Task: estimate the MACE-MPA-0 (machine-learned potential) result for Ba2NiAl [R3m].
Answer: compression modulus 13 GPa

Task: estimate the PET-OMat-S (machine-learned potential) result for TaNbWMo [P-43m].
Answer: compression modulus 225 GPa

Q: What does SevenNet-l3i5 (machine-learned potential) give for BaIn2B2O7 [Cmcm]?
A: The compression modulus is 68 GPa.

Q: What does SevenNet-l3i5 (machine-learned potential) give for PdAu6In2 [C2/m]?
A: The compression modulus is 115 GPa.

Task: estimate the PET-OMAD-S+D3(BJ) (machine-learned potential) result for In2GaN3 [P-4m2].
Answer: compression modulus 152 GPa

Q: What does r2SCAN give for Cs2NaTbCl6 [Fm-3m]?
A: The compression modulus is 21 GPa.

Q: What does vdW-DF-cx give for Ag3PS4 [P-43m]?
A: The compression modulus is 61 GPa.

Q: What does PET-MAD-S 1.6+D3(BJ) (machine-learned potential) give for Hg3Zn3Se4Te2 [Cm]?
A: The compression modulus is 51 GPa.

Q: What does r2SCAN give for Ti2NbCo6Ni3 [R3m]?
A: The compression modulus is 234 GPa.

Task: estimate the r2SCAN result for MoMnIrGe [F-43m] (remark: doubtful).
Answer: compression modulus 214 GPa

Q: What does SevenNet-l3i5 (machine-learned potential) give for ZrTiNi2Si2 [P-4m2]?
A: The compression modulus is 161 GPa.

Q: What does r2SCAN give for NiWP2 [P63/mmc]?
A: The compression modulus is 205 GPa.